Formula; System; Theory; Remark; Result
Si3≡Si• dangling bond near the SiO₂/Si(001) interface, model 3; 0.8 Å into the Si from interface 2, total charge +1, reaction: Si-H + H on an anion → bare Si + H2; r²SCAN; "one path at one site in one model; the H2 is bound to the site; the same calculation in HSE06 missed its lab check"; "E(TS) w.r.t. isolated neutral DB + gas-phase H₂ + hole at E_VBM(Si) 0.62 eV; final-state energy relative to the isolated neutral dangling bond, gas-phase H₂ and a hole at the Si VBM 0.42 eV"
a Si dangling bond (backed by two Si and one O) near the interface of HfO2/SiO2 on Si(001) (model 2); 0.5 Å into the Si from interface 1, the upper (001) face of Si against SiO2, total charge +1, reaction: Si-H + H on an anion → bare Si + H2; HISS; "one path at one site in one model; the same calculation in HSE06 missed its lab check"; "E(TS) w.r.t. isolated neutral DB + gas-phase H₂ + hole at E_VBM(Si) 0.33 eV; final-state energy relative to the isolated neutral dangling bond, gas-phase H₂ and a hole at the Si VBM -0.45 eV"
Si dangling bond back-bonded to two Si and one O near the HfO₂/Si(001) interface; 0.6 Å into the Si from interface 2, the lower (001) face of Si against HfO2, total charge +1, reaction: Si-H + H on an anion → bare Si + H2; r²SCAN; "one path at one site in one model; the same calculation in HSE06 missed its lab check"; "E(TS) w.r.t. isolated neutral DB + gas-phase H₂ + hole at E_VBM(Si) 0.01 eV; final-state energy relative to the isolated neutral dangling bond, gas-phase H₂ and a hole at the Si VBM -0.04 eV"
Si2N2O on Si(001); Si dangling bond (backed by three Si, a centre of the Pb family) near the interface, 0.8 Å into the Si from interface 1, total charge +1, reaction: among the atoms of Si-H + H in a bond of the channel, a step that breaks Si-H and forms Si-Si and H-H; HISS; "one path at one site in one model; a more direct path may be much lower; the H2 is bound to the site; the same calculation in HSE06 missed its lab check"; E(TS) w.r.t. isolated neutral DB + gas-phase H₂ + hole at E_VBM(Si) 0.59 eV
near-interface Si dangling bond with three Si back-bonds at Al₂O₃/Si(001); 0.9 Å into the Si from interface 1, the upper (001) face of Si against Al2O3, total charge +1, reaction: Si-H + H in a bond of the channel → bare Si + H2; r²SCAN; "one path at one site in one model; an end point may not be fully relaxed; more than one step, with one saddle converged; the same calculation in HSE06 missed its lab check"; E(TS) w.r.t. isolated neutral DB + gas-phase H₂ + hole at E_VBM(Si) 0.58 eV
Si₄O₅N₂ layer on Si(001); Si dangling bond (backed by three Si, a centre of the Pb family) near the interface, 0.9 Å into the Si from interface 1, total charge +1, reaction: among the atoms of Si-H + H in a bond of the channel, a step that breaks Si-H and Si-H and forms Si-Si and H-H; HSE06; "one path at one site in one model; a more direct path may be much lower; the H2 is bound to the site; this method missed its lab check"; E(TS) w.r.t. isolated neutral DB + gas-phase H₂ + hole at E_VBM(Si) 0.39 eV